DFT results

[r²SCAN+rVV10] MgSb4Te7 in P-3m1, #164, (0001) surface plane: surface energy = 0.16 J/m^2
[r²SCAN+rVV10] Sc2Se2S in C2/m, #12, (131) surface plane: surface energy = 0.64 J/m^2
[r²SCAN] AuSi in Cmcm, #63, (110) surface plane: surface energy = 0.65 J/m^2
[r²SCAN] W5N6 in P63/mcm, (11-24) surface: surface energy = 2.78 J/m^2
[r²SCAN] Nb4Ru in C2/m, (100) surface: surface energy = 2.61 J/m^2
[r²SCAN] AgIn8(PF6)7F6 in P1, #1, (100) surface plane (remark: may be polar): surface energy = 0.16 J/m^2
[r²SCAN] Fe7Al in I4/mmm, #139, (116) surface plane: surface energy = 2.48 J/m^2
[r²SCAN+rVV10] TiRh3Zn2 in P-3m1, (10-12) surface: surface energy = 2.38 J/m^2
[r²SCAN] Ge2ON2 in Cmc21, (001) surface (remark: may be polar): surface energy = 1.92 J/m^2
[r²SCAN+U] MnZrO3 in R-3, #148, (0001) surface plane: surface energy = 0.78 J/m^2
[r²SCAN] LaIr2In7 in I4/mmm, (116) surface: surface energy = 0.94 J/m^2
[r²SCAN+U+rVV10] Ti3VO8 in C222, #21, (010) surface plane: surface energy = 0.94 J/m^2
[r²SCAN+U] alpha-Sr2Cu(BO3)2, (10-2) surface plane (remark: perhaps lowered by a distortion): surface energy = 0.79 J/m^2
[r²SCAN] Lu17Al6CrO36 in P1, (100) surface (remark: may be polar): surface energy = 1.75 J/m^2
[r²SCAN] Au2Cd3 in R-3m, (11-20) surface: surface energy = 0.72 J/m^2
[RPBE] Co9Ge4B2 in I-42m, #121, (001) surface plane: surface energy = 1.41 J/m^2